Calculated properties

formula & space group & functional & largest spin moment within a sphere [μB] \\
\hline
trigonal Cs$_{2}$NaRuCl$_{6}$ & P$\bar{3}$m1 & r2SCAN+rVV10 & 0.75 \\
cubic RbNpO$_{3}$ & Pm$\bar{3}$m & r2SCAN+U & 1.88 \\
Li4FeW2SbO12 & P1 & r2SCAN+U & 3.96 \\
Mn2BrCl3 & C2/m & r2SCAN+U+rVV10 & 4.49 \\